DFT results

wurtzite ZnO with Be on 25% of the cation sites ((0001) film at -2% biaxial strain, one quasi-random Zn36Be12O48 cell, lowest unconstrained path found for polarization reversal in 48 formula units) was studied in r2SCAN+rVV10, where its volume per cation site (at the transition state) equals 20.58 Å³, its c/a ratio (at the transition state) equals 1.714 and its calculated band gap (at the transition state) equals 2.05 eV.

Within r2SCAN+rVV10, (Ca, Ti) co-doped layered hexagonal AlN with 16.7% Ca and 16.7% Ti on the cation sites, layers held flat (lattice-matched in plane to wurtzite (0001), biaxially strained by -3%, one SQS supercell (Al<sub>32</sub>Ca<sub>8</sub>Ti<sub>8</sub>N<sub>48</sub>)) is found to have a volume per cation site of 23.38 Å³, a c/a ratio of 1.723 and a mean in-plane stress (positive if tensile) of -17.3 GPa.